Task: estimate the r2SCAN result for rhombohedral germanium(II) telluride in R3m, #160 (polar rhombohedral structure, in biaxial tension in (10-10), equal strains in the plane, free along its normal).
Answer: distance between the Ge-Te neighbours that the load stretches most (at 0% biaxial strain) 3.297 Å, distance between the Ge-Te neighbours that the load stretches most (at 0.8% biaxial strain) 3.331 Å, distance between the Ge-Te neighbours that the load stretches most (at 2% biaxial strain) 3.379 Å and distance between the Ge-Te neighbours that the load stretches most (at 4% biaxial strain) 3.459 Å